First-principles data

PET-OMAD-S (machine-learned potential) run on δ3-MoN, Ti atom occupying a Mo lattice site (site 1 of 2), 1/16 substitution finished: substitutional energy = -2.36 eV
rVV10 run on ordered Si₀.₅Sn₀.₅ (P1, #1), B atom occupying a Si lattice site (site 4 of 4), 1/16 substitution (remark: doubtful: it includes the strain energy of another functional's geometry) finished: substitutional energy = 0.91 eV
DFT (PBEsol) run on ordered Ge₂.₅Si₀.₅N₄ (R-3m, #166), Al atom occupying a Ge lattice site (4-fold site), 1/10 substitution finished: substitutional energy = -0.81 eV
DFT (PBEsol) run on zinc-blende SiGe (F-43m), Sn substituting for Si, 1 in 16 finished: substitutional energy = 0.23 eV
PET-OMAD-S (machine-learned potential) run on TaWSSe₃ (P3m1, #156), Te atom occupying a S lattice site, 1/4 substitution (remark: doubtful: it includes the strain energy of another functional's geometry) finished: substitutional energy = 1.40 eV
PBE+D3(BJ) run on LiTi₃S₆ (P-3m1, #164), Hf atom occupying a Ti lattice site (site 2 of 2), 1/9 substitution finished: substitutional energy = -0.62 eV
DFT-LDA run on AlScGaN₃ (I4mm, #107), Zn atom occupying a Ga lattice site, 1/5 substitution (remark: doubtful: it includes the strain energy of another functional's geometry) finished: substitutional energy = 1.37 eV
TPSS run on MoSn₃S₈ (R-3m, #166), Sb atom occupying a Sn lattice site, 1/6 substitution (remark: doubtful: it includes the strain energy of another functional's geometry) finished: substitutional energy = 0.35 eV
SevenNet-l3i5 (machine-learned potential) run on rock-salt InN (Fm-3m, #225), Hf atom occupying an In lattice site, 1/16 substitution finished: substitutional energy = -4.10 eV
PET-OMat-S (machine-learned potential) run on AlB2-type HfB2 (P6/mmm), C substituting for B, 1 in 16 finished: substitutional energy = 1.83 eV
SevenNet-0 (machine-learned potential) run on WN (P6₃/mmc, #194), Sb atom occupying a W lattice site (site 2 of 2), 1/16 substitution finished: substitutional energy = 2.66 eV
DFT (PBE) run on ordered W₀.₅Mo₀.₅Te₂ (P-6m2, #187), In atom occupying a Mo lattice site, 1/4 substitution (remark: doubtful: it includes the strain energy of another functional's geometry) finished: substitutional energy = 2.30 eV
PET-OMat-S (machine-learned potential) run on WTe₂, Sb atom occupying a W lattice site in a sheet, 1/12 substitution finished: substitutional energy = 2.20 eV
r2SCAN+rVV10 run on WMoSe₃Te (P3m1, #156), Ta atom occupying a W lattice site, 1/4 substitution (remark: doubtful: it includes the strain energy of another functional's geometry) finished: substitutional energy = -0.71 eV
r2SCAN meta-GGA run on ZrWN₂ (P3, #143), Hf atom occupying a Zr lattice site (3-fold site), 1/9 substitution (remark: doubtful: it includes the strain energy of another functional's geometry) finished: substitutional energy = 0.02 eV
DFT (PBEsol) run on BeZn₃S₄ (P3m1, #156), Cl atom occupying a S lattice site (site 2 of 4), 1/16 substitution (remark: doubtful: the cell, or its vacuum, may be too small for this result) finished: substitutional energy = 1.49 eV